DFT-PBEsol run on FeAsCl (space group #31), under 7.5 GPa pressure finished: longest distance from Cl to its first shell of neighbours = 2.343 Å, change in volume = -6.451 %
PBE+U run on Fe2BaP2O8 (space group #2) finished: lattice constant a = 4.923 Å, lattice constant b = 4.940 Å, lattice constant c = 8.426 Å
LDA+U run on sarcopside-type Ni3P2O8 (space group P21/c), at 3 GPa finished: net moment = 0.46 μB/atom
PBE+D3 run on InLi (space group #166) finished: energy of formation = -0.23 eV/atom
DFT-PBEsol run on SnSi2CGe2 (space group #44), +4.5% shear deformation between [001] and [100] finished: density of states within about 0.2 eV of the Fermi level = 0.228 states/eV per atom, energy relative to the unstrained cell = 5.393 meV/atom, shear stress = 2.165 GPa
SevenNet-0 (machine-learned potential) run on TiMoN (space group R3m) finished: volume = 11.7 Å³/atom
PET-MAD-S 1.6 (machine-learned potential) run on ordered Cd0.2Hg0.4Zn0.4S (space group #44), (010) biaxial strain, ε = +1.5% finished: volume = 23.5 Å³/atom
SevenNet-l3i5 (machine-learned potential) run on CoAg (space group P-6m2) finished: bulk modulus = 136 GPa